Calculated properties

1. trigonal TaMo3N4 (space group P-3m1, trigonal): HSE12s computed band gap 0.00 eV
2. Hf2Pt2Se7Te (space group P3m1), at 2 GPa: HISS+SOC (remark: doubtful: so small a gap may close between the k-points) computed band gap 0.02 eV
3. NbCuSn (space group P63/mmc): HSE06 computed band gap 0.00 eV
4. MgZn4S3Se2 (space group R3m): GW (G₀W₀@r²SCAN) computed band gap 3.00 eV